Simulation summary

* c-elemental silicon, H_i-C_i complex, charge +1, Cs symmetry, local vibrational mode: the 3rd highest of 7, a bend or wag of H across its bond to C: RPBE at r2SCAN's lattice harmonic vibrational frequency (64-site supercell, single k-point) 930 cm-1
* OH-terminated α-cristobalite SiO2(101) with 4.9 single Si-OH groups per nm², band of the rock of CH3 bonded to In (mixed with the motion of the slab's own bonds; 4 modes per cell) at the reacting site after the step O-H* + InMe3 → O-InMe2* + CH4, A_cell = 1.6 nm²: r2SCAN+rVV10 (remark: such values missed their lab check in r2SCAN+rVV10; the product may have lower forms; less sure, as it couples to atoms that were held) intensity-weighted band center in the harmonic approximation 708 cm-1, ν̃_harm with H replaced by ²H 540 cm-1